Q: What does PBE give for potassium manganese sulfide (KMnS2) (space group C2/c)?
A: The largest local spin magnetic moment μ_spin is 1.613 Bohr magnetons, the Voigt–Reuss–Hill shear modulus is 11.41 GPa, the Hill-averaged Young's modulus is 29.36 GPa, the Poisson's ratio νH in the Hill approximation is 0.286, the longitudinal wave velocity of the polycrystalline aggregate is 3.790 km/s and the transverse elastic wave velocity in the polycrystal is 2.075 km/s.